compound	case	method	remark	result
β-Si3N4(0001) with 6.0 OH and 6.0 NH per nm²	reaction N-H* + Hf(NMe2)4 → N-Hf(NMe2)3* + HNMe2 (Hf(NMe2)4 = tetrakis(dimethylamido)hafnium) at a full inhibitor layer of (dimethylamino)trimethylsilane (bound by SiMe3(NMe2) + H* → SiC3H9* + C2H7N; 2.0 per nm²), 1.50 nm² cell	ωB97M-V//r²SCAN+rVV10	not checked against measurements; from a constrained structure, not a true saddle; the slab has a lower form	transition-state level, with the zero of energy at the separated reactants 4.90 eV; E_a from the adsorbed state 5.50 eV; shift of the transition-state energy by the inhibitor, inhibited less uninhibited surface, each at its best site 5.30 eV
methylated silica glass (SiCOH) with three Si atoms per methyl group (simulation cell Si30C10O55H30)	reaction Si-O + H2 → Si-H + H-O of one molecule with one Si-O bond, attack at the Si of one SiO4 unit, 1.6 Å bond taken as typical, leaving O shared by 2 Si with a bridging angle of 164°	r²SCAN on r²SCAN+rVV10 geometries	barely checked against measurements; the glass is a bond-switching model; probably about 0.2 eV too low, to judge by coupled cluster on molecules	relative TS energy ΔE_TS (w.r.t. the gas-phase reactant and guest-free glass) 2.78 eV; E_act with respect to the molecule's most favorable state next to the bond 2.76 eV
amorphous Al2O3 with 7.2 OH per nm²	reaction [CH3S]* + Mo(CO)6 → [CH3S]Mo(CO)5* + CO at a full inhibitor layer of methanethiol (bound by MeSH + OH* → CH3S* + H2O; 4.5 per nm²), less one molecule per cell,, 1.11 nm² cell	optB88-vdW//r²SCAN+rVV10	not checked against measurements; an unconfirmed saddle; one patch of a glass that a learned potential made; the slab has a lower form	transition-state level, with the zero of energy at the separated reactants 0.22 eV; E_a from the adsorbed state 1.06 eV
bare copper(111)	reaction [C6H4N3]* + Ru(EtCp)2 → EtCp* + [C6H4N3]Ru(EtCp)* (Ru(EtCp)2 = bis(ethylcyclopentadienyl)ruthenium) at a full inhibitor layer of benzotriazole (bound by benzotriazole → C6H4N3* + ½ H2; 4.7 per nm²), lateral cell area: 1.48 nm²	r²SCAN+rVV10	not checked against measurements; a surface atom is drawn up, over an unknown barrier; from a constrained structure, not a true saddle	transition-state level, with the zero of energy at the separated reactants 5.88 eV; E_a from the adsorbed state 6.50 eV
TiN(100) (clean surface)	reaction WF6 → WF5* + F* at a full inhibitor layer of acetylacetone (enol) (bound by Hacac → C5H7O2* + ½ H2; 3.4 per nm²), less one molecule per cell,, lateral cell area: 1.78 nm²	rev-vdW-DF2//r²SCAN+rVV10	not checked against measurements; the top may be a constrained point on the way into the layer	transition-state level, with the zero of energy at the separated reactants -0.56 eV; shift of the transition-state energy by the inhibitor, inhibited less uninhibited surface, each at its best site 1.80 eV
amorphous SiOCN (hydrogen content 11 at.%, cell composition Si40O40N18C10H14)	reaction Si-C + H2 → Si-H + H-C of one molecule with one Si-C bond, at one 1.83 Å bond picked as typical, with the attacked Si bonded to 1 O, 1 N and 2 C, and the leaving C to 4 Si at angles of 105°, 107° and 117° to the bond	r²SCAN+rVV10	barely checked against measurements; the glass is a bond-switching model; other bonds change too; probably about 0.2 eV too low, to judge by coupled cluster on molecules	relative TS energy ΔE_TS (w.r.t. the gas-phase reactant and guest-free glass) 3.12 eV; E_act with respect to the molecule's most favorable state next to the bond 3.26 eV
amorphous HfO2 with 6.7 OH per nm²	reaction MoO2Cl2 → MoO2Cl* + Cl* at a full inhibitor layer of 3-hexyne (bound by hexyne + H* → C6H11*; 2.5 per nm²), 1.19 nm² cell	optB88-vdW//r²SCAN+rVV10	not checked against measurements; from a constrained structure, not a true saddle; one patch of a glass that a learned potential made; the true top may be higher	transition-state level, with the zero of energy at the separated reactants -0.45 eV; shift of the transition-state energy by the inhibitor, inhibited less uninhibited surface, each at its best site 1.07 eV
methylated silica glass (SiCOH) with three Si atoms for every two methyl groups (simulation cell Si27C18O45H54)	reaction Si-O + HF → Si-F + H-O of one molecule with one Si-O bond, attack at the Si of one SiO4 unit, 1.61 Å bond taken as typical, leaving O shared by 2 Si with a bridging angle of 145°	r²SCAN on r²SCAN+rVV10 geometries	barely checked against measurements; the glass is a bond-switching model; probably about 0.2 eV too low, to judge by coupled cluster on molecules; the highest of 2 saddles	relative TS energy ΔE_TS (w.r.t. the gas-phase reactant and guest-free glass) 1.02 eV; E_act with respect to the molecule's most favorable state next to the bond 1.40 eV